First-principles data

Crystal	Space group	Method	Lightness in the CIE L*a*b* color space	CIE a*	b* (CIELAB color)	CIE 1976 a,b chroma
rhombohedral BaSrPtZn	R3m, no. 160	r2SCAN+rVV10	76	6	3	7
orthorhombic YIrGa4	Pmma, no. 51	r²SCAN	80	1	-1	1
tetragonal LaMgAl3	I-4m2, no. 119	r²SCAN	81	3	-3	4
Ca2CuP2	C2/m	r²SCAN	67	-2	-2	3
La5NbN6	C2/m	r²SCAN	56	-3	-5	6
orthorhombic NbCoB3	Cmcm, no. 63	r²SCAN	79	1	4	4
cubic NbNi2Zn	Fm-3m, no. 225	r²SCAN	78	1	3	3
TaIr3In2	P4/mmm	r²SCAN	78	1	4	4